* WSe₂, 6 layers, stacking sequence AbA/BcB/CaC/AbA/CaC/AbA, stacking notation starts at the bottom, capitals mark anions: rev-vdW-DF2 with spin-orbit coupling (remark: not checked against measurements) fraction of the CBM state localized on layer 5 from the bottom 6 %, fraction of the CBM state localized on layer 6 from the bottom 2 %